| crystal | symmetry | case | theory | remark | result |
|---|---|---|---|---|---|
| InGaZnO4 in a low-density amorphous state at 4.75 g/cm³ | - | O atom (bonded to 2 Ga and 1 Zn; 3.61 Å from the defect) at an O vacancy holding one H (charge -1; as H on metal; the missing O was bonded to 2 In and 1 Zn; nearest metals In at 2.1 Å, In at 2.1 Å, Zn at 2.2 Å, Zn at 2.7 Å and Zn at 3.6 Å) | DFT-r2SCAN | such values missed their lab check; a learned potential made the glass; metals trap two of the electrons, and in HSE06 such forms are almost never as stable as charge +1 | nuclear quadrupole coupling constant C_Q of ¹⁷O -4.82 MHz; asymmetry η_Q of the quadrupole coupling tensor 0.77 |
| otherwise H-covered Si(001)-2×1 with rebonded SB steps | - | reaction SiH3Cl(g) → SiH3* + Cl* (dissociative adsorption) at the two atoms of the upper terrace's last dimer (bare Si and bare Si), 4.73 nm² cell | transition-state theory on HSE06-D3(BJ)//r2SCAN+rVV10 with a CCSD(T) cluster correction | r2SCAN+rVV10 missed its lab check on barriers | log10 of the number of barrier crossings per second per free site from the gas at 1 Torr, 400 °C 1.1; log10 of the number of barrier crossings per second per free site from the gas at 1 Torr, 600 °C 1.3; log10 of the number of barrier crossings per second per free site from the gas at 1 Torr, 800 °C 1.5; log10 of the number of barrier crossings per second per free site from the gas at 1 Torr, 1000 °C 1.7; log₁₀ of the first-order rate constant for reaction from the adsorbed state, in s⁻¹, at 400 °C 9.4; log₁₀ of the first-order rate constant for reaction from the adsorbed state, in s⁻¹, at 600 °C 9.9 |
| Ti-alloyed polar Pca2₁ Hf0.5Zr0.5O2 with Ti on 9.38% of cation sites | - | no applied stress, Zr15Hf14Ti3O64 quasirandom supercell (one configuration), homogeneous reversal via polar-spacer layer interchange | DFT-r2SCAN | not checked against measurements | E_reversed − E_initial (dopants fixed in place) 0.7 meV per formula unit; spontaneous polarisation along c, taken as half the switched charge 46.1 μC/cm2 |
| dissociation of cyclo[C(CHC)CCCHCH]* into cyclo[CCCCHCH]* and CHC* on Ru(10-15) | - | - | r2SCAN+rVV10//rev-vdW-DF2 | the same calculation in rev-vdW-DF2 missed its lab check | forward barrier E_a,fwd, referenced to the adsorbed reactant 1.21 eV |
| amorphous SiO2 with 4.1 OH per nm² | - | acetone adsorbed, 1.45 nm² cell, gas at 10 Pa | transition-state theory on optB88-vdW//r2SCAN+rVV10 | not checked against measurements; one patch of a glass that a learned potential made; the slab has a lower form | log10 of the equilibrium fractional coverage by the intact molecule at 250 °C, ignoring reactions -1.6 |
| gas-phase reaction Mo(NMe2)6 → MoH(NMe2)5 + MeN=CH2 | - | - | ωB97M(2)//PBE0-D3(BJ) | not checked against measurements | ΔH_298K for the reaction 182.8 kJ/mol |
| half-Heusler MgCuBi | - | cell and coordinates from the r²SCAN meta-GGA | r2SCAN + Boltzmann transport with a constant mean free path | this method missed its lab check; the bands' parts of the mean Hall coefficient nearly cancel, so unequal scattering could change even its sign | apparent Hall density at T = 295 K based on the magnitude of the average R_H 4.09 ×10²² cm⁻³; carrier Hall mobility normalised to a mean free path of 1 nm at 295 K 0.432 cm2/V·s |
| reaction Al(CH3)3* → Al(CH3)2* + CH3* on Al-terminated RuAl(100) precovered with 6.5 CH3 per nm² | - | surface cell area 1.07 nm² | rev-vdW-DF2 | this method missed its lab check on clean surfaces' barriers; the layer rearranges into a higher form than its reference, and a lower one may exist; only an estimate, as no saddle converged | forward barrier E_a,fwd, referenced to the adsorbed reactant 1.25 eV; energy of the activated complex relative to the reactant in the gas phase 0.77 eV |
| Si dangling bond (backed by two Ge and one O) with added S near the interface of HfO2/SiO2 on Si0.75Ge0.25(001) strained to Si | - | interface 4: lower (001) face of Si0.75Ge0.25 abutting SiO2, 0.4 Å into Si0.75Ge0.25 | DFT-HSE06 | one site in one model; a lower structure may be missing; this method missed its lab check | (0/-1) charge transition level above the VBM of Si0.75Ge0.25 0.02 eV |
| t-HfO2:Sr (P42/nmc) with 6.25% Sr on the cation sublattice and 3.12% charge-compensating V_O on the O sublattice | - | 0% biaxial strain relative to the polar phase's (001) plane, lowest-energy orientation for this phase, one Hf30Sr2O62 SQS cell | DFT (LDA) | not checked against measurements; the tetragonal cell is distorted, and is tetragonal only on average | shortest cell edge in the pseudocubic setting 4.981 Å; intermediate pseudocubic lattice constant 5.048 Å; longest edge of the pseudocubic cell 5.206 Å |
| reaction Zn(dmap)* → Zn* + dmap* on Cu(111) | - | dmap: 1-dimethylamino-2-propoxide | rev-vdW-DF2 | this method puts whole depositions too far uphill | reaction energy at infinite separation of the adsorbed species 0.31 eV |
| thermal atomic layer deposition of RhSi from cyclopentadienylrhodium dicarbonyl and then SiH2I2 on the silicon-terminated RhSi(011) surface (MnP structure, b < a < c) | - | doses: 10 Pa for 2 s then 100 Pa for 10 s, with 5 s purges | a mean-field microkinetic model on rev-vdW-DF2 (worse than guessing on published processes) | this model missed its lab check; the model has no sink for the precursor's carbon, so any that stays limits growth; some by-products' volatility is assumed; self-limited growth, with solid C favoured | net growth per cycle (GPC) of Rh at 300 °C 2.1 atoms/nm²; net growth per cycle (GPC) of Si at 300 °C 2.8 atoms/nm² |
| gaseous Nb((CH3)3CNH)(N(CH3)2)3Cl | - | - | ωB97X-D3(BJ) | - | electric dipole moment 4.53 D |
| Mg_W defect in a free-standing 2H-WSe2 monolayer | - | - | DFT-HSE06 | a charge is only barely stable | stable defect charge q (E_F = midgap) -1 e; highest stable charge state 1 e; smallest stable q (signed) -2 e |
| oxygen interstitial defect in a-In-Zn-O, In/Zn = 1/1 | - | at a site where it rests at charge 0 as a peroxide ion, with O bonded to Zn at 1.98 Å, Zn at 2.10 Å, In at 2.62 Å, and O bonded to Zn at 2.03 Å, In at 2.11 Å, Fermi level at the conduction band minimum, against ½O2 | DD-PBE0 | a learned potential made the glass; not checked against measurements, and a related check on crystals missed; one site in one model | E_form, charge state 0 0.92 eV; E_form, charge state -2 -0.64 eV |
| Mo((CH3)3CN) adsorbed on Si-terminated tetragonal MoSi2(112) | - | - | rev-vdW-DF2 | - | shortest Mo–Si bond length between adsorbate and surface 2.51 Å; shortest Mo(adsorbate)–Mo(surface) bond length 3.15 Å; shortest N–Si bond length between adsorbate and surface 1.76 Å; d_max(C-C) within the adsorbate 1.54 Å; d_Mo–N of the adsorbed species 1.99 Å; d_C–N of the adsorbed species 1.47 Å |
| amorphous In-Zn oxide (In:Zn = 1:2) | - | Zn atom (bonded to 4 O; 3.69 Å from the defect) at interstitial H (charge -1; as H on metal; nearest metals Zn at 1.7 Å, Zn at 1.8 Å, In at 2.1 Å, Zn at 3.1 Å and Zn at 3.7 Å) | LAK on r2SCAN geometries | such values missed their lab check; a learned potential made the glass; usually not the lowest form at this charge | ⁶⁷Zn NQCC (C_Q) 42.6 MHz |
| gaseous SbH2(SiMe3) | - | name: dihydrido(trimethylsilyl)antimony | ωB97M-V//ωB97X-D3(BJ) | - | positive-ion energy change on relaxing from the neutral's geometry -0.66 eV |
| rocksalt Al0.75Sc0.25N with O on 12.5% of the anion sites and compensating vacancies on 4.17% of the cation sites | - | zero external stress, random alloy modelled by one Al34Sc12N42O6 SQS | DFT-r2SCAN | the same calculation in r2SCAN+rVV10 missed its lab check | relative energy with respect to the wurtzite phase 177.0 meV per formula unit |
| electron-induced dipolar dissociation of gaseous TaO(OH) into O⁻ and Ta(OH)⁺ | - | - | r2SCAN-D4//ωB97X-D3(BJ) | not checked against measurements; a ground state's spin is unsure | thermochemical threshold at 0 K 13.59 eV |
| borophosphosilicate glass with three B and two P to 14 Si (modelled as Si28B6P4O75) | - | reaction Si-O + H2 → Si-H + H-O of one molecule with one Si-O bond, at one 1.62 Å bond picked for a low product, with the attacked Si bonded to 4 O, and the leaving O to 1 B and 1 Si at an angle of 121° to the bond, at the transition state | r2SCAN+rVV10 | the glass is a bond-switching model; other bonds change too | imaginary frequency (rest of the glass fixed) 1218 cm^-1; internuclear distance r between the attacked silicon and the leaving oxygen 1.80 Å; Si–H distance (attacked atom to the molecule's attacking atom) 1.68 Å; distance of the transferred hydrogen from the incoming molecule's attacking hydrogen 1.04 Å; O(leaving)–H(transferred) distance 1.23 Å |
| gas-phase dissociative ionization e⁻ + triaz → CH3CHNNNCH(CH3)2⁺ + CH3 + 2 e⁻ | - | parent molecule: the neutral radical of the 1,3-diisopropyltriazenido ligand | PBE0-D3(BJ)//ωB97X-D3(BJ) | not checked against measurements | thermochemical threshold at 0 K 9.22 eV |
| Gd-Ta co-doped m-ZrO2 (P21/c), 12.5 cat% Gd and 12.5 cat% Ta | - | zero external stress, random alloy modelled by one Zr24Gd4Ta4O64 SQS | r2SCAN+rVV10 | not checked against measurements | energy relative to the polar o-phase (Pca2_1) -12.2 meV per formula unit |
| W | Im-3m | F trapped at a vacancy, vacancies in equilibrium, under 1 bar of F2, if no compound forms | PBEsol on rescaled r2SCAN geometries | not checked against measurements | log₁₀ c_eq (dissolved F atoms per host atom, T = 100 °C) -32.8; log₁₀ c_eq (dissolved F atoms per host atom, T = 400 °C) -19.5; log₁₀ c_eq (dissolved F atoms per host atom, T = 800 °C) -13.2 |